Computed values

compound & space group & case & method & remark & result \\
\hline
Cu3 Ga2 La1 O6 & C2/m, #12 & - & PBEsol & doubtful: it relaxed to a cell whose proportions differ from the given one's by over 8% & mean atomic volume 12.8 Å^3/atom \\
Cd1 Hg1 Se2 & I-42d, #122 & - & r2SCAN & - & calculated band gap 0.18 eV \\
ScGaAl2N4 & Cmmm & +1.5% uniaxial strain along [100], other dimensions held & HSE06 & - & calculated band gap 3.40 eV \\
Pd1 Si2 Y1 & R-3m, #166 & - & r2SCAN & - & basal-plane resistivity due to electron-phonon scattering at 300 K 22.71 micro-ohm cm; phonon-limited resistivity along the c axis at 300 K 27.89 micro-ohm cm; electron-phonon coupling parameter 0.535; electron mean free path at 300 K 7.424 nm \\